{"compound": "Sr2TcO4", "space_group": "I4/mmm", "method": "r²SCAN", "density of states effective mass for electrons [m₀]": 1.3, "CB effective density of states at room temperature [cm^-3]": 3.7e+19, "separation between the lowest conduction band and the next one of the same spin [eV]": 0.07, "hole effective mass m_p* [m₀]": 1.6, "DOS effective mass m*_DOS (holes) [m₀]": 3.7, "effective DOS N_v (T = 300 K) [cm^-3]": 1.8e+20}
{"compound": "SnHfRa2O6", "space_group": "Fm-3m", "method": "r²SCAN", "density of states effective mass for electrons [m₀]": 0.35, "CB effective density of states at room temperature [cm^-3]": 5.1e+18, "energy separation to the next conduction band [eV]": 1.18, "hole effective mass m_p* [m₀]": 2.3, "DOS effective mass m*_DOS (holes) [m₀]": 9.8, "effective DOS N_v (T = 300 K) [cm^-3]": 7.7e+20}
{"compound": "RuTe2O6", "space_group": "P2_1/c", "method": "r²SCAN", "density of states effective mass for electrons [m₀]": 10, "CB effective density of states at room temperature [cm^-3]": 8.2e+20, "separation between the lowest conduction band and the next one of the same spin [eV]": 0.00, "hole effective mass m_p* [m₀]": 6.6, "DOS effective mass m*_DOS (holes) [m₀]": 7.4, "effective DOS N_v (T = 300 K) [cm^-3]": 5e+20}
{"compound": "Ni2RbSe3", "space_group": "R-3m", "method": "r²SCAN", "density of states effective mass for electrons [m₀]": 0.90, "CB effective density of states at room temperature [cm^-3]": 2.1e+19, "energy separation to the next conduction band [eV]": 0.36, "hole effective mass m_p* [m₀]": 2.2, "DOS effective mass m*_DOS (holes) [m₀]": 8.3, "effective DOS N_v (T = 300 K) [cm^-3]": 6e+20}
{"compound": "sarabauite CaSb10O10S6", "method": "r²SCAN", "density of states effective mass for electrons [m₀]": 6.9, "CB effective density of states at room temperature [cm^-3]": 4.5e+20, "energy separation to the next conduction band [eV]": 0.00, "hole effective mass m_p* [m₀]": 2.9, "DOS effective mass m*_DOS (holes) [m₀]": 4.5, "effective DOS N_v (T = 300 K) [cm^-3]": 2.4e+20}
{"compound": "Am2CaBa3O9", "space_group": "P-3m1", "method": "r²SCAN", "density of states effective mass for electrons [m₀]": 11, "CB effective density of states at room temperature [cm^-3]": 9.7e+20, "separation between the lowest conduction band and the next one of the same spin [eV]": 0.03, "hole effective mass m_p* [m₀]": 3.7, "DOS effective mass m*_DOS (holes) [m₀]": 3.8, "effective DOS N_v (T = 300 K) [cm^-3]": 1.9e+20}
{"compound": "ZrAg2Se3", "space_group": "P1", "method": "r²SCAN", "density of states effective mass for electrons [m₀]": 1.9, "CB effective density of states at room temperature [cm^-3]": 6.5e+19, "energy separation to the next conduction band [eV]": 0.25, "hole effective mass m_p* [m₀]": 1.0, "DOS effective mass m*_DOS (holes) [m₀]": 2.3, "effective DOS N_v (T = 300 K) [cm^-3]": 8.6e+19}
{"compound": "TlAlSi3O8", "space_group": "P-1", "method": "r²SCAN", "density of states effective mass for electrons [m₀]": 1.7, "CB effective density of states at room temperature [cm^-3]": 5.7e+19, "energy separation to the next conduction band [eV]": 0.66, "hole effective mass m_p* [m₀]": 6.0, "DOS effective mass m*_DOS (holes) [m₀]": 7.2, "effective DOS N_v (T = 300 K) [cm^-3]": 4.8e+20}
{"compound": "TlNpGeO5", "space_group": "C2/c", "method": "r²SCAN", "density of states effective mass for electrons [m₀]": 8.0, "CB effective density of states at room temperature [cm^-3]": 5.6e+20, "separation between the lowest conduction band and the next one of the same spin [eV]": 0.00, "hole effective mass m_p* [m₀]": 26, "DOS effective mass m*_DOS (holes) [m₀]": 13, "effective DOS N_v (T = 300 K) [cm^-3]": 1.2e+21}
{"compound": "CdCeRbS3", "space_group": "Cmcm", "method": "r2SCAN+rVV10", "density of states effective mass for electrons [m₀]": 22, "CB effective density of states at room temperature [cm^-3]": 2.7e+21, "separation between the lowest conduction band and the next one of the same spin [eV]": 0.00, "DOS effective mass m*_DOS (holes) [m₀]": 30, "effective DOS N_v (T = 300 K) [cm^-3]": 4.1e+21, "energy offset ΔE to the next same-spin valence band [eV]": 0.00}
{"compound": "RbK3In2Cl6", "space_group": "C2/m", "method": "r2SCAN+rVV10", "density of states effective mass for electrons [m₀]": 1.2, "CB effective density of states at room temperature [cm^-3]": 3.3e+19, "energy separation to the next conduction band [eV]": 0.02, "hole effective mass m_p* [m₀]": 12, "DOS effective mass m*_DOS (holes) [m₀]": 16, "effective DOS N_v (T = 300 K) [cm^-3]": 1.6e+21}
{"compound": "Ta7LaO19", "space_group": "P-6c2", "method": "r²SCAN", "density of states effective mass for electrons [m₀]": 5.7, "CB effective density of states at room temperature [cm^-3]": 3.4e+20, "energy separation to the next conduction band [eV]": 0.00, "hole effective mass m_p* [m₀]": 10, "DOS effective mass m*_DOS (holes) [m₀]": 9.3, "effective DOS N_v (T = 300 K) [cm^-3]": 7.1e+20}